{"formula": "amorphous SiO2 with 4.1 OH per nm²", "case": "inhibitor layer of butanoic acid (bound by nPrCOOH + OH* → C4H7O2* + H2O), 1.45 nm² cell", "xc": "ωB97M-V//r²SCAN+rVV10", "remark": "r2SCAN+rVV10 missed its lab check on layers' densities and losses; one patch of a glass that a learned potential made; the slab has a lower form", "saturation coverage, until sites run out or further molecules gain over 0.7 eV less than the first [molecules per nm²]": 4.1}